{"compound": "SnCl(NH2)2⁻ formation through loss of neutral NH2 in DEA to gaseous SnCl(NH2)3", "method": "ωB97M-V//ωB97X-D3(BJ)", "remark": "not checked against measurements", "reaction threshold energy from thermochemistry at 0 K [eV]": 0.32}
{"compound": "reaction ring-C6* → chain-C6* on Si-terminated tetragonal WSi2(112)", "system": "chain-C6: a chain of bare carbon atoms, ring-C6: a ring of bare carbon atoms", "method": "harmonic transition-state theory on rev-vdW-DF2", "remark": "this method missed its lab check on barriers", "log10 of the reverse rate coefficient in s⁻¹ at 300 °C": -11.9}
{"compound": "ZrO2 in the monoclinic P21/c phase with cation-site fractions of 3.12% Gd and 3.12% Ga and a compensating O-site vacancy fraction of 1.56%", "system": "relaxed lattice parameters and positions (zero stress), one Zr30GdGaO63 SQS, no configurational averaging", "method": "DFT-r2SCAN", "remark": "not checked against measurements", "mean optical dielectric constant": 4.78}
{"compound": "amorphous InGaZnO4", "system": "O atom (bonded to 1 In and 2 Ga; 2.62 Å from the defect) at an O vacancy holding two H (charge 0; as two H on metals; the missing O was bonded to 2 In, 1 Ga and 1 Zn; nearest metals In at 2.1 Å, Zn at 2.2 Å, Ga at 2.3 Å, In at 2.6 Å and Zn at 3.0 Å)", "method": "LAK on r²SCAN geometries", "remark": "such values missed their lab check; a learned potential made the glass", "¹⁷O C_Q [MHz]": 6.08}